Task: estimate the PBE result for Hf2Mo3Ge4 [#14].
Answer: E_form -0.38 eV per atom

Task: estimate the PBE result for BaRhSn [#129].
Answer: E_form -0.57 eV per atom

Task: estimate the PBE result for beryllium sulfate [#82].
Answer: E_form -1.81 eV per atom
As measured, it has a formation enthalpy of -288.05 kcal/mol (α, 298 K).

Task: estimate the r2SCAN result for SrEuZr2O6 [#31].
Answer: E_form -3.58 eV per atom

Q: What does r2SCAN+U give for Rb2HgCoF6 [#225]?
A: The E_form is -2.44 eV per atom.

Q: What does rev-vdW-DF2 give for Tl3SI [#12]?
A: The E_form is -0.44 eV per atom.

Q: What does PBE give for CrPdAs [#129]?
A: The E_form is -0.13 eV per atom.

Task: estimate the r2SCAN result for Ti4MoGeB2 [#140].
Answer: E_form -0.74 eV per atom

Task: estimate the r2SCAN result for Os3Te8 [#148].
Answer: E_form -0.03 eV per atom

Q: What does r2SCAN give for CoNi2Be7 [#123]?
A: The E_form is -0.25 eV per atom.

Q: What does r2SCAN+rVV10 give for Ta2Te [P4/nmm]?
A: The E_form is -0.26 eV per atom.

Q: What does PBE give for LaTaO4 [I41/amd]?
A: The E_form is -3.18 eV per atom.